DFT results

[DFT (PBE)] GeBi2S2Te2 (I-4m2, No. 119): volume = 28.6 A^3/atom
[PET-OMAD-S (machine-learned potential)] NbZrSi2O8 (I-4m2), -1.5% biaxial strain in the (110) plane: E(ε) − E(0) = 4.509 meV atom⁻¹, average in-plane stress (σ_xx + σ_yy)/2 (tensile > 0) = -4.571 GPa